First-principles data

CdSnAs2(110)/cubic CdS(110) heterojunction
functional: r2SCAN+rVV10 with dielectric-dependent hybrid r2SCAN band edges
remark: not checked against measurements
valence offset (film less substrate): 1.64 eV
conduction offset (film less substrate): -0.77 eV

BAs(110)/cubic ZnS(110) heterojunction
functional: r2SCAN+rVV10 with HSE06 band edges
valence offset (film less substrate): 1.88 eV
conduction offset (film less substrate): 0.23 eV

La2O2S(0001)/Pd3P2S8(0001) heterojunction
functional: r2SCAN+rVV10 with HSE06 band edges
valence offset (film less substrate): 1.47 eV
conduction offset (film less substrate): 3.03 eV

cubic ZnS(110)/Ca3PN(110) heterojunction
functional: r2SCAN+rVV10 with HSE06 band edges
valence offset (film less substrate): -1.53 eV
conduction offset (film less substrate): 0.26 eV

CdGeAs2(101)/CuInSe2(101) heterojunction, lattice match 2
functional: r2SCAN+rVV10
remark: this method missed its lab check
valence offset (film less substrate): 0.28 eV
conduction offset (film less substrate): 0.38 eV

F-43m InP(100) on P63/mmc MoTe2(0001)
functional: r2SCAN+rVV10 with HSE06 band edges
valence offset (film less substrate): 0.23 eV
conduction offset (film less substrate): 0.40 eV

AlP(110)/CuAlS2(110) heterojunction, lattice match 3
functional: DFT-HSE06
remark: this method missed its lab check
valence offset (film less substrate): 0.27 eV
conduction offset (film less substrate): -0.60 eV

CdSnAs2(101)/AgInSe2(101) heterojunction, lattice match 2
functional: DFT-HSE06
remark: this method missed its lab check
valence offset (film less substrate): 1.01 eV
conduction offset (film less substrate): 0.30 eV

LaN(100)/Ba3TiS5(001) heterojunction
functional: r2SCAN+rVV10 with HSE06 band edges
valence offset (film less substrate): 0.17 eV
conduction offset (film less substrate): -1.40 eV

Zn3P2(101)/CaF2(111) heterojunction
functional: r2SCAN+rVV10 with HSE06 band edges
valence offset (film less substrate): 5.98 eV
conduction offset (film less substrate): -2.34 eV

rhombohedral Al2O3(01-12)/Ca2Si(001) heterojunction
functional: r2SCAN+rVV10 with HSE06 band edges
valence offset (film less substrate): -5.11 eV
conduction offset (film less substrate): 2.41 eV

SiGe(110)/InGaP2(112) [zincblende (110)] heterojunction, lattice match 2
functional: DFT-HSE06
remark: not checked against measurements
valence offset (film less substrate): 0.59 eV
conduction offset (film less substrate): -0.18 eV